Simulation summary

r2SCAN meta-GGA predicts that Mg3HfPd12 in P4/mmm, no. 123 has an imaginary part of the interband dielectric function at 0.5 eV of 94, an imaginary part of the interband dielectric function at 0.75 eV of 46, an imaginary part of the interband dielectric function at 1 eV of 22, an imaginary part of the interband dielectric function at 1.25 eV of 16, an imaginary part of the interband dielectric function at 1.5 eV of 16 and an imaginary part of the interband dielectric function at 2 eV of 24.
r2SCAN meta-GGA gives Pd7ZnAs2 in I4/mmm an imaginary part of the interband dielectric function at 3 eV of 12 and an imaginary part of the interband dielectric function at 5 eV of 5.3.
r2SCAN meta-GGA gives CaCuGe in P-6m2 an imaginary part of the interband dielectric function at 0.5 eV of 10, an imaginary part of the interband dielectric function at 0.75 eV of 20, an imaginary part of the interband dielectric function at 1 eV of 12, an imaginary part of the interband dielectric function at 1.25 eV of 1.9, an imaginary part of the interband dielectric function at 1.5 eV of 1.1 and an imaginary part of the interband dielectric function at 2 eV of 12.
r2SCAN meta-GGA predicts that LaCu2Zn4 in I4/mmm, no. 139 has an imaginary part of the interband dielectric function at 3 eV of 12 and an imaginary part of the interband dielectric function at 5 eV of 7.0.
r2SCAN meta-GGA predicts that Ca4Ni3Ga in Pmm2, no. 25 has an imaginary part of the interband dielectric function at 3 eV of 7.8 and an imaginary part of the interband dielectric function at 5 eV of 2.7.
r2SCAN meta-GGA predicts that TiBe in Pm-3m has an imaginary part of the interband dielectric function at 0.5 eV of 44, an imaginary part of the interband dielectric function at 0.75 eV of 37, an imaginary part of the interband dielectric function at 1 eV of 30, an imaginary part of the interband dielectric function at 1.25 eV of 25, an imaginary part of the interband dielectric function at 1.5 eV of 25 and an imaginary part of the interband dielectric function at 2 eV of 30.
r2SCAN+rVV10 gives Sr2CaZnN in P4/mmm, no. 123 an imaginary part of the interband dielectric function at 0.5 eV of 11, an imaginary part of the interband dielectric function at 0.75 eV of 18, an imaginary part of the interband dielectric function at 1 eV of 14, an imaginary part of the interband dielectric function at 1.25 eV of 12, an imaginary part of the interband dielectric function at 1.5 eV of 6.1 and an imaginary part of the interband dielectric function at 2 eV of 3.5.
r2SCAN meta-GGA gives Zn2Ga5Al5 in C2/m, no. 12 an imaginary part of the interband dielectric function at 3 eV of 8.6 and an imaginary part of the interband dielectric function at 5 eV of 1.8.
r2SCAN meta-GGA predicts that Hf3Zr2Ni2 in C2/m, no. 12 has an imaginary part of the interband dielectric function at 3 eV of 13 and an imaginary part of the interband dielectric function at 5 eV of 8.9.
r2SCAN meta-GGA predicts that AuInGa3 in P21/m, no. 11 has an imaginary part of the interband dielectric function at 3 eV of 9.3 and an imaginary part of the interband dielectric function at 5 eV of 2.7.
r2SCAN+rVV10 gives BaMo3Te3 in P63/m an imaginary part of the interband dielectric function at 3 eV of 15 and an imaginary part of the interband dielectric function at 5 eV of 13.
r2SCAN+rVV10 predicts that Ca3Sc2Bi4 in C2/m, no. 12 has an imaginary part of the interband dielectric function at 0.5 eV of 2.8, an imaginary part of the interband dielectric function at 0.75 eV of 3.4, an imaginary part of the interband dielectric function at 1 eV of 8.0, an imaginary part of the interband dielectric function at 1.25 eV of 13, an imaginary part of the interband dielectric function at 1.5 eV of 16 and an imaginary part of the interband dielectric function at 2 eV of 15.